First-principles data

the reaction AlCpCl2* → AlCl2* + (Cp)* on Al-terminated NiAl(100) was studied in harmonic transition-state theory on RPBE//rev-vdW-DF2 (remark: an adsorbate's ring lies on the surface, and has nearly left its metal), where its log10 k_fwd (s⁻¹) at 200 °C equals 12.6, its log10 k_fwd (s⁻¹) at 300 °C equals 12.7 and its log10 k_fwd (s⁻¹) at 400 °C equals 12.9.

Within harmonic transition-state theory on optB88-vdW//rev-vdW-DF2, the SiH3N(CH3)2* → N(CH3)2* + SiH3* step on a mixed Co/Si-terminated CoSi(100) slab carrying 1.3 co-adsorbed iPr-amd per nm² (1.56 nm² cell, iPr-amd: N,N'-diisopropylacetamidinate) (remark: the same calculation in rev-vdW-DF2 missed its lab check on clean surfaces' barriers; it may split as it lands; the program warned about an electronic state; only an estimate, as no saddle converged; may be too fast, as any rise to the separated fragments isn't counted) is found to have a log10 k_fwd (s⁻¹) at 200 °C of 1.0, a log10 k_fwd (s⁻¹) at 300 °C of 3.1 and a log10 k_fwd (s⁻¹) at 400 °C of 4.6.

Within harmonic transition-state theory on optB88-vdW//rev-vdW-DF2, the reaction SiBr* + H* → HBr* + Si* on W(110) (remark: the same calculation in rev-vdW-DF2 missed its lab check on barriers; only an estimate, as no saddle converged) is found to have a log10 of the forward rate constant in site⁻¹ s⁻¹ at 200 °C and unit coverages of -9.7, a log10 of the forward rate constant in site⁻¹ s⁻¹ at 300 °C and unit coverages of -5.6, a log10 of the forward rate constant in site⁻¹ s⁻¹ at 400 °C and unit coverages of -2.7 and a log10 of the reverse rate constant in s⁻¹ at 300 °C, per site at unit coverages of 7.7.

the dissociation of adsorbed SiH2CH3 into adsorbed SiHCH3 and adsorbed H on the Si-terminated (021) surface of ZrSi2 (c < a < b setting) was studied in harmonic transition-state theory on RPBE//rev-vdW-DF2, where its log10 k_fwd (s⁻¹) at 200 °C equals 8.4, its log10 k_fwd (s⁻¹) at 300 °C equals 9.2, its log10 k_fwd (s⁻¹) at 400 °C equals 9.8 and its log10 of the reverse rate constant in s⁻¹ at 300 °C, per site at unit coverages equals 6.8.

the dissociation of adsorbed SiH3Cl into adsorbed SiH2Cl and H on the Br-covered, Si-terminated NbSi2(10-12) surface (6.5 Br nm⁻²) (1.53 nm² of surface per periodic cell) was studied in harmonic transition-state theory on rev-vdW-DF2 (remark: this method missed its lab check on clean surfaces' barriers; the surface itself rearranges; the layer rearranges into a higher form than its reference, and a lower one may exist; getting through the layer probably has a higher barrier), where its log10 k_fwd (s⁻¹) at 200 °C equals 4.3, its log10 k_fwd (s⁻¹) at 300 °C equals 5.4, its log10 k_fwd (s⁻¹) at 400 °C equals 6.3, its log10 of the reverse rate constant in s⁻¹ at 300 °C, per site at unit coverages equals 7.0 and its log₁₀ of the reaction probability per gas-surface collision at 300 °C, without blocking by the layer equals -7.7.

Within harmonic transition-state theory on rev-vdW-DF2, the reaction Ru(Me-amd)2(CO)2* → Ru(Me-amd)(CO)2* + Me-amd* on Ru(0001) (Me-amd: N,N'-dimethylacetamidinate) (remark: this method missed its lab check on barriers; DFT didn't follow the whole path) is found to have a log10 k_fwd (s⁻¹) at 200 °C of 10.3, a log10 k_fwd (s⁻¹) at 300 °C of 10.9 and a log10 k_fwd (s⁻¹) at 400 °C of 11.4.

the reaction H2O* → OH* + H* on Si-terminated IrSi(011) (axes b < a < c) precovered with 5.1 OH per nm² (1.57 nm² cell) was studied in harmonic transition-state theory on RPBE//rev-vdW-DF2, where its log10 k_fwd (s⁻¹) at 200 °C equals 2.3, its log10 k_fwd (s⁻¹) at 300 °C equals 4.1, its log10 k_fwd (s⁻¹) at 400 °C equals 5.4 and its log₁₀ of the reaction probability per gas-surface collision at 300 °C, without blocking by the layer equals -10.9.

the reaction Ir(C2H4)2(Cp)* + H* → Ir(C2H4)2* + CpH* on Ir(211) was studied in harmonic transition-state theory on r2SCAN+rVV10//rev-vdW-DF2 (remark: the same calculation in rev-vdW-DF2 missed its lab check on barriers; an adsorbate's ring lies on the surface, and has nearly left its metal; a lower path, on which other bonds change too, may exist; the path's real top is probably higher; only an estimate, as no saddle converged), where its log10 of the forward rate constant in site⁻¹ s⁻¹ at 200 °C and unit coverages equals -9.6, its log10 of the forward rate constant in site⁻¹ s⁻¹ at 300 °C and unit coverages equals -5.6 and its log10 of the forward rate constant in site⁻¹ s⁻¹ at 400 °C and unit coverages equals -2.8.

Within harmonic transition-state theory on rev-vdW-DF2, the reaction Al(N(CH3)2)(acac)* → Al(N(CH3)2)* + acac* on Al/Cu-terminated θ-CuAl2(101) (acac: acetylacetonate) (remark: this method missed its lab check on barriers; DFT didn't follow the whole path) is found to have a log10 k_fwd (s⁻¹) at 200 °C of -1.3, a log10 k_fwd (s⁻¹) at 300 °C of 1.3, a log10 k_fwd (s⁻¹) at 400 °C of 3.1 and a log10 of the reverse rate constant in s⁻¹ at 300 °C, per site at unit coverages of 6.1.

H transfer to the surface (SiH4* → SiH3* + H*) on the Si-terminated (112) slab of tetragonal WSi2 with a preadsorbed Cl layer of 8.0 atoms nm⁻² (1.24 nm² of surface per periodic cell) was studied in harmonic transition-state theory on rev-vdW-DF2 (remark: this method missed its lab check on clean surfaces' barriers; the surface itself rearranges; the layer rearranges into a lower form than its reference; the layer has a lower arrangement that the search missed; counts from the reactant's rearranged layer; may include a further rebuilding of the surface), where its log10 k_fwd (s⁻¹) at 200 °C equals -6.1, its log10 k_fwd (s⁻¹) at 300 °C equals -3.1 and its log10 k_fwd (s⁻¹) at 400 °C equals -1.0.

the reaction SiH3Cl* → SiH2Cl* + H* on Si-terminated PtSi(011) (axes b < a < c) precovered with 3.8 CH3 per nm² (1.58 nm² of surface per periodic cell) was studied in harmonic transition-state theory on r2SCAN+rVV10//rev-vdW-DF2 (remark: the same calculation in rev-vdW-DF2 missed its lab check on clean surfaces' barriers), where its log10 k_fwd (s⁻¹) at 200 °C equals 10.3, its log10 k_fwd (s⁻¹) at 300 °C equals 10.5, its log10 k_fwd (s⁻¹) at 400 °C equals 10.6 and its log10 of the reverse rate constant in s⁻¹ at 300 °C, per site at unit coverages equals -2.2.

the loss of one Cl atom from adsorbed MoOCl3 to the Mo(110) surface, leaving MoOCl2* and Cl*, at a silicon precoverage of 10.7 atoms per nm² (1.12 nm² of surface per periodic cell) was studied in harmonic transition-state theory on r2SCAN+rVV10//rev-vdW-DF2 (remark: the same calculation in rev-vdW-DF2 missed its lab check on clean surfaces' barriers; the surface itself rearranges; may be too fast, as any rise to the separated fragments isn't counted), where its log10 k_fwd (s⁻¹) at 200 °C equals 9.4, its log10 k_fwd (s⁻¹) at 300 °C equals 10.0 and its log10 k_fwd (s⁻¹) at 400 °C equals 10.5.

Within harmonic transition-state theory on optB88-vdW//rev-vdW-DF2, CH3CH2OH* → CH2CH2OH* + H* on Cp-precovered Rh(111) (1.9 Cp/nm²) (1.57 nm² of surface per periodic cell) (remark: the same calculation in rev-vdW-DF2 missed its lab check on clean surfaces' barriers) is found to have a log10 k_fwd (s⁻¹) at 200 °C of 4.9, a log10 k_fwd (s⁻¹) at 300 °C of 6.1, a log10 k_fwd (s⁻¹) at 400 °C of 7.1 and a log10 of the reverse rate constant in s⁻¹ at 300 °C, per site at unit coverages of 6.9.

Within harmonic transition-state theory on RPBE//rev-vdW-DF2, the reaction Hf(NH2)CpCl* → HfCp(NH)Cl* + H* on Hf/N-terminated HfN(100) (remark: the barrier may be too low, as DFT didn't follow the whole path) is found to have a log10 k_fwd (s⁻¹) at 200 °C of 5.2, a log10 k_fwd (s⁻¹) at 300 °C of 6.6, a log10 k_fwd (s⁻¹) at 400 °C of 7.5 and a log10 of the reverse rate constant in s⁻¹ at 300 °C, per site at unit coverages of 1.0.

Within harmonic transition-state theory on RPBE//rev-vdW-DF2, Al(CH3CH(CH2)CH3)2Cl* → Al(CH3CH(CH2)CH3)2* + Cl* on the Al-terminated Ni2Al3(10-11) surface is found to have a log10 k_fwd (s⁻¹) at 200 °C of 10.6, a log10 k_fwd (s⁻¹) at 300 °C of 11.0, a log10 k_fwd (s⁻¹) at 400 °C of 11.2, a log10 of the reverse rate constant in s⁻¹ at 300 °C, per site at unit coverages of 8.0 and a log10 of the fraction of gas-phase collisions with the surface that lead to reaction at 300 °C of -3.3.

Within harmonic transition-state theory on r2SCAN+rVV10//rev-vdW-DF2, the reaction SiH2F* → SiH2* + F* on Pt(111) (remark: the same calculation in rev-vdW-DF2 missed its lab check on barriers; only an estimate, as no saddle converged; further bonds break past the saddle) is found to have a log10 k_fwd (s⁻¹) at 200 °C of -0.7, a log10 k_fwd (s⁻¹) at 300 °C of 1.8 and a log10 k_fwd (s⁻¹) at 400 °C of 3.5.